Computed values

O vacancy close to the Al0.25Ga0.75N(0001)/Al2O3 interface, interface 2, Al0.25Ga0.75N (000-1) (N face)/amorphous Al2O3, d = 1.1 Å into the Al2O3, site bonded to 3 Al atoms
functional: TASK
remark: one site in one model; a nearby site is lower; a lower state of another sort isn't counted; the defect moves or rebonds away from this site; a lower structure may be missing; the same calculation in HSE06 missed its lab check
Et − Ev (+2/0), Al0.25Ga0.75N: 1.00 eV

N dangling bond (backed by two Si) near the interface of Si3N4 on the polar faces of Al0.25Ga0.75N, 3.3 Å into the amorphous Si3N4 from interface 1, the metal face, (0001), of Al0.25Ga0.75N against Si3N4
functional: r2SCAN
remark: one site in one model; one charge is only metastable; the glass itself may hold the carrier; the defect moves or rebonds away from this site; the same calculation in HSE06 missed its lab check
Et − Ev (0/-1), Al0.25Ga0.75N: 0.44 eV